With HSE06, we obtain for the Mo-Cu-Ru-Ni compound MoCu₃RuNi₃ (Cm, no. 8) a DOS within ~0.4 eV of EF of 0.566 states/eV per atom.
Calculations on Ga₂Se₃S₂ (Cm, no. 8) with HSE06 yield a theoretical smallest direct gap of 2.852 eV, a VRH shear modulus G of 19.53 GPa, an E_VRH of 40.92 GPa, a polycrystalline Poisson's ratio ν (Hill average) of 0.048, a polycrystalline longitudinal sound velocity of 3.098 km s⁻¹ and an isotropic aggregate VS of 2.135 km s⁻¹.
With LDA, we obtain for CdRhCo₂C (cadmium rhodium cobalt carbide) (P4/mmm, no. 123) (remark: doubtful: it includes the strain energy of another functional's geometry) a formation energy per atom of 0.05 eV atom⁻¹.
Calculations on zinc(II) oxide (ZnO) (F4̄3m, no. 216) (+1.12% shear strain between [110] and [001]) with DD-RSH-CAM yield a theoretical Eg of 3.20 eV. In experiments on unstrained ZnO (zinc blende, F-43m), the band gap is 3.27 eV.
With PET-OMAD-S (machine-learned potential), we obtain for the Zr-Cu compound Zr₄Cu₃ (I4/mmm, no. 139) a bulk modulus B0 of 111 GPa.
Calculations on CaPtSe₃ (calcium platinum selenide) (P6₃/mmc, no. 194) with HSE06 (remark: doubtful) yield a theoretical Eg of 0.38 eV.
Calculations on EuMg₂Ge₂ (europium magnesium germanide) (I4/mmm, no. 139) with PBEsol yield a magnetic moment per atom of 1.40 μB per atom.
Calculations on K₂PdCu₂Cl₈ (potassium palladium copper chloride) (C2/m, no. 12) with PBEsol yield an average distance from the Cu site to its 2 nearest neighbors of 2.194 Å.